Computed values

When LaAgMo2O8 (I-4) (at 5 GPa) is calculated with r²SCAN (remark: without LO-TO splitting), the top zone-centre optical mode is 900 cm-1.
We ran r²SCAN on CdSiP$_2$ chalcopyrite and found that its lowest Γ-point phonon frequency excluding acoustic modes (imaginary reported as negative) is 69.38 cm-1.
We ran r²SCAN on Ca2Zn2S3Se (Pm) and found that its D$_{calc}$ is 3.266 g/cm³, its average nearest-neighbor distance is 2.445 Å, its cell parameter a is 5.928 Å, its lattice parameter b is 4.256 Å, its c is 7.780 Å and its conventional-cell β is 90.91 deg.
When A15 Cr$_3$Ge ((001) plane strained biaxially by -3%, remaining dimensions unchanged) is calculated with HSE06, the lowest Γ-point phonon frequency excluding acoustic modes (imaginary reported as negative) is 168.3 cm-1.